Calculated properties

Compound & System & Functional & Remark & XPS chemical shift of Al 2p3/2 from the substrate component [eV] \\
\hline
clean α-Al2O3(0001) & surface Al atom (bonded to 3 O, and to C of the adsorbate; 0.4 Å above the adsorbate-free surface's top heavy atom; one of 2 alike) beside intact adsorbed AlMe2Cl, surface coverage 0.73 nm⁻² & PBEsol ΔSCF on r²SCAN+rVV10 geometries & its lab check passed, but had no case like this & 0.32 \\